{"formula": "TiSi", "sg": "Pnma", "case": "interstitial Ge", "xc": "RPBE on r2SCAN geometries", "remark": "not checked against measurements; it pushes an atom of Si off its site", "heat of solution of Ge from bulk germanium [eV]": 4.09}
{"formula": "hafnium diboride", "sg": "#191", "case": "interstitial silver", "xc": "optB86b-vdW on r2SCAN geometries", "remark": "not checked against measurements; may not be converged with the cell's size; it pushes an atom of B off its site", "heat of solution of Ag from bulk silver [eV]": 10.46}
{"formula": "HfC", "sg": "Fm-3m", "case": "interstitial Ga", "xc": "RPBE on r2SCAN geometries", "remark": "not checked against measurements", "heat of solution of Ga from bulk gallium [eV]": 6.95}
{"formula": "an extra Be atom in hydrogenated amorphous silicon nitride (SiN:H) with 20% H", "case": "charge +2, Fermi level at mid-gap, mean over cells' lowest sites", "xc": "r2SCAN+rVV10 on r2SCAN geometries", "remark": "not checked against measurements; the glass is a bond-switching model", "insertion energy relative to bulk Be [eV]": 0.67, "solution energy relative to a free Be atom [eV]": -3.21}
{"formula": "additional aluminum atom in the amorphous Ti38B25N37 matrix", "case": "seeded in the largest open-volume sites and relaxed, site-averaged", "xc": "DFT (r2SCAN)", "remark": "not checked against measurements; a learned potential made the glass", "insertion energy relative to bulk Al [eV]": 0.04}
{"formula": "AlOs", "sg": "#221", "case": "interstitial iodine, minimum-energy configuration, I_Al plus kicked-out Al, I coordination 8 Os + 7 Al, off-lattice host Al, μ_I from HI (reactant) and H2 (product)", "xc": "RPBE on rescaled r2SCAN geometries", "remark": "not checked against measurements; the lowest interstitial has a host atom off its site, which may take a high barrier to reach; the small cell strains the interstitial, raising its energy", "solution energy without ZPE correction [eV]": 10.22, "solution energy E_sol with r²SCAN ZPE [eV]": 10.25}
{"formula": "dinickel silicide", "sg": "#62", "case": "cadmium-on-nickel substitution, lowest-energy inequivalent site, rich limits bounded by the elemental phases or spontaneous vacancy formation, competing compounds not considered", "xc": "PBEsol on r2SCAN geometries", "remark": "not checked against measurements", "solution energy of Cd under Ni-rich conditions, relative to bulk Cd [eV]": 2.67, "solution energy of Cd under Si-rich conditions, relative to bulk Cd [eV]": 1.73}
{"formula": "gold", "sg": "#225", "case": "one boron atom captured by a single vacancy, 5 gold atoms adjacent to B, counting the energy to form the vacancy, referenced to rhombohedral α-boron", "xc": "DFT (r2SCAN)", "remark": "not checked against measurements", "solution energy without ZPE correction [eV]": 2.15}
{"formula": "an extra Si atom in amorphous Ru72B28", "case": "relaxed from the largest voids, mean over sites", "xc": "RPBE on r2SCAN geometries", "remark": "not checked against measurements; a learned potential made the glass", "insertion energy relative to bulk Si [eV]": -0.59, "E_sol at the saddle point of the easiest hop, referenced to bulk Si [eV]": 0.53}
{"formula": "rhodium aluminide", "sg": "#221", "case": "magnesium-on-rhodium substitution, chemical potentials bounded by the elemental phases or spontaneous vacancy formation, competing compounds not considered", "xc": "PBEsol on r2SCAN geometries", "remark": "not checked against measurements", "solution energy of Mg under Rh-rich conditions, relative to bulk Mg [eV]": 2.82, "solution energy of Mg under Al-rich conditions, relative to bulk Mg [eV]": 0.88}
{"formula": "V2N", "sg": "P-31m", "case": "Ga on V's site", "xc": "DFT (r2SCAN)", "remark": "not checked against measurements", "dissolution energy of Ga with elemental bulk Ga and V as reference states [eV]": 2.75}
{"formula": "pentatitanium trisilicide", "sg": "#193", "case": "iridium-on-titanium substitution, lowest-energy inequivalent site", "xc": "RPBE on r2SCAN geometries", "remark": "not checked against measurements", "dissolution energy of Ir with elemental bulk Ir and Ti as reference states [eV]": 0.01}
{"formula": "ditantalum nitride", "sg": "#162", "case": "rhodium-on-nitrogen substitution, lowest-energy inequivalent site, rich limits bounded by the elemental phases or spontaneous vacancy formation, competing compounds not considered", "xc": "RPBE on r2SCAN geometries", "remark": "not checked against measurements", "solution energy of Rh under Ta-rich conditions, relative to bulk Rh [eV]": 3.67, "solution energy of Rh under N-rich conditions, relative to bulk Rh [eV]": 6.02}
{"formula": "MoN", "sg": "Pnma", "case": "interstitial Ge", "xc": "RPBE on r2SCAN geometries", "remark": "not checked against measurements; the perfect host can distort, which makes this less sure; it pushes an atom of N off its site", "heat of solution of Ge from bulk germanium [eV]": 6.66}
{"formula": "amorphous HfO2 network", "case": "one triplet O2 molecule, min.-energy site, 1 cell, d(center–nearest atom) = 2.2 Å in pristine glass, min. contact d(O···O) = 2.45 Å", "xc": "r2SCAN on r2SCAN+rVV10 geometries", "remark": "not checked against measurements; a learned potential made the glass; the search can miss sites where the gas takes an electron or reacts", "gas insertion energy E_ins (w.r.t. the free gas, negative for binding) [eV]": 1.24}
{"formula": "amorphous GeSe2 network", "case": "one CH4 molecule, lowest-energy site in one cell, centered 3.45 Å from the nearest atom of the pristine glass, shortest contact H–Se 2.98 Å", "xc": "PBE0-D3(BJ) on r2SCAN+rVV10 geometries", "remark": "not checked against measurements; a learned potential made the glass", "gas insertion energy E_ins (w.r.t. the free gas, negative for binding) [eV]": -0.33}
{"formula": "MoC", "sg": "P-6m2", "case": "Bi on C's site, rich limits set by the pure elements or spontaneous vacancies, ignoring other compounds", "xc": "optB86b-vdW on r2SCAN geometries", "remark": "not checked against measurements", "solution energy of Bi under Mo-rich conditions, relative to bulk Bi [eV]": 9.35, "solution energy of Bi under C-rich conditions, relative to bulk Bi [eV]": 9.80}
{"formula": "iridium monosilicide", "sg": "#62", "case": "tungsten-on-iridium substitution", "xc": "PBEsol on r2SCAN geometries", "remark": "not checked against measurements", "dissolution energy of W with elemental bulk W and Ir as reference states [eV]": 1.74}
{"formula": "nickel", "sg": "#225", "case": "one iodine atom captured by a single vacancy, FM, I with 12 Ni neighbors, vacancy formation energy included, I chemical potential from HI/H2", "xc": "r2SCAN on rescaled RPBE geometries", "remark": "not checked against measurements; this functional tends to overestimate metals' moments", "solution energy without ZPE correction [eV]": 3.09, "ZPE-corrected solution energy (ZPE from RPBE) [eV]": 3.10}
{"formula": "TaTiN2", "sg": "#141", "case": "interstitial fluorine, ground-state site, F source gas: F2", "xc": "RPBE on rescaled r2SCAN geometries", "remark": "not checked against measurements; the real crystal is probably full of vacancies, unlike this ideal one", "solution energy without ZPE correction [eV]": 1.85, "solution energy E_sol with r²SCAN ZPE [eV]": 1.90}
{"formula": "diniobium nitride", "sg": "#162", "case": "interstitial carbon, ground-state site, C displaces host N from its site, 6-fold Nb coordination, ejected N off the lattice, C supplied by CH4, H2 released", "xc": "DFT (r2SCAN)", "remark": "not checked against measurements; the lowest interstitial has a host atom off its site, which may take a high barrier to reach; in the undisturbed crystal it would dissolve less, bind to vacancies more strongly and perhaps move faster", "solution energy without ZPE correction [eV]": 0.75, "E_sol (with ZPE) [eV]": 0.20}
{"formula": "ruthenium aluminide", "sg": "#221", "case": "V_Al–Br complex, Br coordinated by 8 Ru and 6 Al, vacancy formation energy included, Br from HBr releasing H2, removed Al referenced to elemental Al", "xc": "RPBE on rescaled r2SCAN geometries", "remark": "not checked against measurements", "solution energy without ZPE correction [eV]": 4.97, "solution energy E_sol with r²SCAN ZPE [eV]": 4.97}
{"formula": "La dissolved interstitially in a-SiCN:H with 39% H", "case": "defect charge +1, EF at mid-gap, mean over cells (lowest-energy site in each)", "xc": "DFT (r2SCAN)", "remark": "not checked against measurements; the glass is a bond-switching model", "insertion energy relative to bulk La [eV]": -1.07}
{"formula": "an extra Ni atom in amorphous TiSi2O6", "case": "charge 0, mean over cells' lowest sites", "xc": "PBEsol on r2SCAN geometries", "remark": "not checked against measurements; a learned potential made the glass; an electronic state is unsure", "insertion energy relative to bulk Ni [eV]": 1.46, "solution energy relative to a free Ni atom [eV]": -4.00}